1. ordered Hf$_{0.5}$Zr$_{0.5}$O$_2$ (Cmmm), Ta replacing Zr: r2SCAN with HSE06 band edges (remark: further charges may be stable) E$_{CBM}$ - E(+1/0) 0.78 eV
2. Ag$_2$Al$_2$SnS$_6$ (C2/m), 300 K: r²SCAN median mean free path (MFP) of heat-conducting phonons 16 nm, median v$_g$ of heat-carrying phonons 2.7 km s⁻¹, median relaxation time τ of the heat carriers 5.3 ps